formula; symmetry; case; theory; remark; formation energy [eV]
Ta3Pt; Pm-3n; neutral Pt vacancy, 32-atom cell, Ta-rich; r2SCAN; -; 3.4
Cd3ZnSe3Te; R3m; neutral Te vacancy, 32-atom cell, from the pure elements; LDA; doubtful: it includes the strain energy of another functional's geometry; 3.0
rock-salt PbPo; -; Pb_Po^0 defect, polonium-rich, 32 atoms/cell; r2SCAN+rVV10; -; 2.6
ZrVMn4; F-43m; v_V^0 defect, relative to the pure elements, supercell of 24 atoms; r2SCAN+rVV10; doubtful; 4.1